r2SCAN+rVV10 predicts that 121Sb Mössbauer spectroscopy of La3InSb in Fmmm, No. 69 has a Sb isomer shift relative to InSb of 1.21 mm/s, an e²qQ for Sb of -2.26 mm/s, a Vzz at the Sb nucleus of 5.16 ×10²¹ V/m² and an antimony electric field gradient (EFG) asymmetry parameter of 0.30. r2SCAN gives 121Sb Mössbauer spectroscopy of Cs2Sb2OF10 in P2/c, No. 13 a Sb isomer shift relative to InSb of 9.69 mm/s, an e²qQ for Sb of 2.73 mm/s, a Vzz at the Sb nucleus of -6.23 ×10²¹ V/m² and an antimony electric field gradient (EFG) asymmetry parameter of 0.48.